Formula & Space group & Case & Functional & Calculated band gap E_g [eV] \\
\hline
cesium zinc silicide (Cs2ZnSi) & Cmcm & biaxially strained by -2% in the (001) plane & DFT-HSE06 & 1.0 \\
LuTeF & Cmcm & - & PBEsol+D3 & 1.4 \\